DFT results

crystal & system & functional & remark & energy relative to the polar Pca21 phase [meV per formula unit] \\
\hline
P42/nmc ZrO2 containing 6.25 cation% Gd, 3.12 cation% Ce and compensating vacancies on 1.56% of O sites & stress-free, one quasi-random Zr29Gd2CeO63 cell & LDA & the same calculation in r2SCAN+rVV10 missed its lab check & -24.9 \\
monoclinic (P21/c) HfO2 with Fe on 18.8% of the cation sites and compensating vacancies on 4.69% of the O sites & stress-free, one quasi-random Hf26Fe6O61 cell & r²SCAN+rVV10 & not checked against measurements & -53.8 \\